* MoPt5 (P2/m): r2SCAN meta-GGA density of states within about 0.4 eV of the Fermi level 1.014 states/eV per atom, highest zone-centre vibration of the computed cell 190.8 cm⁻¹
* VCrPt4 (Pmmm): DFT (PBEsol) net magnetic moment 0.13 μB/atom
* tetragonal TiMoZn4 (P4/mmm): DFT (PBEsol) elastic constant C33 152.2 GPa, elastic constant C44 102.6 GPa, Drude plasma energy (mean over directions) 4.516 eV, Drude plasma energy (in the basal plane) 5.145 eV, Drude plasma energy (along c) 2.874 eV, resistivity times mean free path, ρλ (mean over directions) 13.23 10⁻¹⁶ Ω m²
* cubic Ba2TiSnO6 (Fm-3m): DFT-LDA formation energy -3.11 eV/atom
* Sn2PbSSeTe (I4mm): HSE06 hybrid DFT energy of mixing from Pb3SSeTe and Sn3SSeTe in the I4mm structure -9.376 meV/atom
* ZrCr2SiC4 (P3m1): DFT (PBEsol) volume 11.4 Å³/atom
* monoclinic RbAgAlF6 (C2): PET-MAD-S 1.6 (machine-learned potential) shear modulus (Hill average) 8.77 GPa, Young's modulus (Hill average) 24.18 GPa, Poisson's ratio (Hill average) 0.378, longitudinal speed of sound in a polycrystal 3.531 km/s, transverse speed of sound in a polycrystal 1.563 km/s, elastic Debye temperature 203.6 K
* trigonal ordered Ti0.25Hf0.75S0.25Se1.75 (P3m1): TASK calculated band gap 0.54 eV